## surface-hydroxylated m-ZrO₂(-111) (4.5 OH_br/nm²), surface O atom (bonded to 3 Zr, and to Ru of the adsorbate; 1.0 Å below the adsorbate-free surface's top heavy atom) beside intact adsorbed RuO4, coverage 0.75 per nm²
r2SCAN+rVV10 results
remark: a bond of the surface opens
O-Zr bond length (min): 2.23 Å
largest bond length d(O–Zr): 2.36 Å
r(O_surf–Ru_ads): 2.12 Å